Calculated properties

damiaoite (PtIn<sub>2</sub>)
functional: r²SCAN
solar absorptivity of a planar surface: 24 %
quasi-static Q<sub>LSPR</sub> (−ε<sub>1</sub>/ε<sub>2</sub>) at 633 nm: 2.20
reflectance at 633 nm: 80 %
visible light transmittance of a film 10 nm thick: 53 %
polarization contrast in reflectance at 633 nm: 0 points
principal plasma energy ratio ħω_p,mid/ħω_p,max: 1

NaBaSb (space group P63/mmc)
functional: r2SCAN+rVV10, averaged at 300 K
average hole effective mass: 0.251 m0